AlBCoCrSe6 (space group R3) by r2SCAN+rVV10 → density ρ 5.57 g/cc, energy relative to competing phases 74 meV/atom, cohesion energy 4.05 eV per atom, density of states at the Fermi level 0.25 per eV per atom
AuOSc (space group P-1) by r2SCAN → density ρ 9.59 g/cc, energy relative to competing phases 100 meV/atom, cohesion energy 5.78 eV per atom, density of states at the Fermi level 0.19 per eV per atom
Al3Li3MnO7 (space group Cm) by r2SCAN+U → density ρ 3.77 g/cc, energy relative to competing phases 54 meV/atom
HfPtSe6Te (space group P3m1) by r2SCAN+rVV10 → density ρ 7.38 g/cc, energy relative to competing phases 22 meV/atom, cohesion energy 4.15 eV per atom, density of states at the Fermi level 0.05 per eV per atom
CuFeIn2O5 (space group P-6m2) by r2SCAN+U → density ρ 6.24 g/cc
CuLa2O5Sr (space group C2/m) by r2SCAN → density ρ 6.13 g/cc, energy relative to competing phases 114 meV/atom, cohesion energy 5.89 eV per atom